Computed values

crystal & symmetry & case & method & remark & result \\
\hline
NbMnAs & No. 189 & - & HSE06 & not the ground state & electronic DOS in a window of about ±0.4 eV centered on the Fermi energy 0.387 states/eV per atom; spin polarization P close to the Fermi level -1.65 %; highest spin magnetic moment among all atomic sites 3.875 μ_B \\
Chevrel-phase NaMo6Se8 & - & Se-site P (next to 4 Mo), 1 in 16 & r²SCAN & - & electronic DOS in a window of about ±0.4 eV centered on the Fermi energy 0.453 states/eV per atom \\
PtNi3Ge2 & No. 99 & Ge-site Pb (next to 5 Ni and 4 Pt), 1 in 8 & r2SCAN+SOC & - & electronic DOS in a window of about ±0.4 eV centered on the Fermi energy 0.319 states/eV per atom \\
Hf5IrNi2 & No. 69 & neutral Ir-on-Ni antisite, 32-atom cell & HSE06 & - & electronic DOS in a window of about ±0.4 eV centered on the Fermi energy 0.674 states/eV per atom \\
aluminum diboride (AlB2) & No. 191 & Al-site Ag, 1 in 24 & r²SCAN & - & electronic DOS in a window of about ±0.4 eV centered on the Fermi energy 0.121 states/eV per atom \\
SrNiGa3 & No. 107 & Ga-site Si (6-fold site), 6.67% Si & PBEsol & - & electronic DOS in a window of about ±0.4 eV centered on the Fermi energy 0.486 states/eV per atom \\
L12 zirconium trialuminide & No. 221 & neutral Zr-on-Al antisite, 32-atom cell & PBEsol & - & electronic DOS in a window of about ±0.4 eV centered on the Fermi energy 0.424 states/eV per atom \\
TaNbNiSi2 & No. 8 & - & LDA & - & electronic DOS in a window of about ±0.4 eV centered on the Fermi energy 0.323 states/eV per atom \\
Ca3Pd2 & No. 127 & neutral vacancy on the Pd sublattice, 30-atom cell & PBEsol & - & electronic DOS in a window of about ±0.4 eV centered on the Fermi energy 0.487 states/eV per atom \\
Sr2Pd4InAs3 & No. 21 & - & r²SCAN & - & electronic DOS in a window of about ±0.4 eV centered on the Fermi energy 0.512 states/eV per atom \\
HfTa2Cr8Al & No. 156 & - & r²SCAN & - & electronic DOS in a window of about ±0.4 eV centered on the Fermi energy 0.712 states/eV per atom \\
TaSn3S8 & No. 10 & S-site Cl (site 1 of 4), 1 in 16 & HSE12s & - & electronic DOS in a window of about ±0.4 eV centered on the Fermi energy 0.256 states/eV per atom \\
InCrO2 & No. 166 & In-site Hg, 1 in 7 & rMS-RPBEl & - & electronic DOS in a window of about ±0.4 eV centered on the Fermi energy 0.223 states/eV per atom; spin polarization P close to the Fermi level 81.16 %; total spin magnetic moment of the cell 20.18 μ_B; highest spin magnetic moment among all atomic sites 2.851 μ_B \\
Ni3In & No. 194 & Ni-site Mg, 1 in 18 & PBEsol & doubtful: the average over energy may be far from the value at the Fermi level itself, and can even change the other way & electronic DOS in a window of about ±0.4 eV centered on the Fermi energy 1.165 states/eV per atom \\
ScTiIr & No. 157 & neutral vacancy on the Sc sublattice, 27-atom cell & PBEsol & - & electronic DOS in a window of about ±0.4 eV centered on the Fermi energy 1.078 states/eV per atom \\
Ni2CuAl & No. 139 & Al-site Ga, 1 in 8 & r2SCAN+SOC & - & electronic DOS in a window of about ±0.4 eV centered on the Fermi energy 0.377 states/eV per atom \\
Ti5Sn3 & No. 193 & Sn-site Mn, 1 in 12 & HSE06 & - & electronic DOS in a window of about ±0.4 eV centered on the Fermi energy 0.531 states/eV per atom \\
ScZr4In5 & No. 123 & neutral interstitial C, 40-atom cell & OFR2 & - & electronic DOS in a window of about ±0.4 eV centered on the Fermi energy 0.678 states/eV per atom \\
monoclinic tungsten diphosphide & - & - & HSE06 & - & electronic DOS in a window of about ±0.4 eV centered on the Fermi energy 0.206 states/eV per atom \\
HfTiNi2Si8 & P1 & neutral Si vacancy (site 7 of 8), 36-atom cell & HSE06 & - & electronic DOS in a window of about ±0.4 eV centered on the Fermi energy 0.311 states/eV per atom \\
ZrOsAs & No. 157 & neutral Zr-on-Os antisite, 27-atom cell & MS-PBEl & - & electronic DOS in a window of about ±0.4 eV centered on the Fermi energy 0.473 states/eV per atom \\
Ta2TiC3 & Pmmm & neutral Ti-on-Ta antisite (site 2 of 3), 48-atom cell & r²SCAN & - & electronic DOS in a window of about ±0.4 eV centered on the Fermi energy 0.296 states/eV per atom \\
HfCr2Al5 & C2/m & neutral Hf-on-Al antisite (next to 8 Al and 4 Hf), 32-atom cell & HSEsol+SOC & - & electronic DOS in a window of about ±0.4 eV centered on the Fermi energy 0.398 states/eV per atom \\
Mn2Co4PbSb & No. 123 & - & PBEsol & - & electronic DOS in a window of about ±0.4 eV centered on the Fermi energy 0.477 states/eV per atom; spin polarization P close to the Fermi level 13.52 %; highest spin magnetic moment among all atomic sites 3.382 μ_B; excess enthalpy over a mechanical mixture of Fm-3m MnCo2Pb and Fm-3m MnCo2Sb -16.64 meV per atom \\